Simulation summary

crystal  symmetry  system  functional  remark  effective formation energy at 300 °C in the stoichiometric crystal [eV]  E_f^eff (300 °C, 0.2 at.% excess Mo) [eV]  E_f^eff (300 °C, 0.2 at.% excess Si) [eV]
molybdenum disilicide  No. 139  Si monovacancy (VSi)  RPBE + dilute-defect thermodynamics  the same calculation in r2SCAN missed its lab check on diffusion in compounds; may not be converged with the cell's size  2.11  0.50  3.17